Calculated properties

1. (110) PdPtFe2 surface (Pmmm, no. 47), 4.3 Å film: vdW-DF net magnetic moment μ 1.71 μB per atom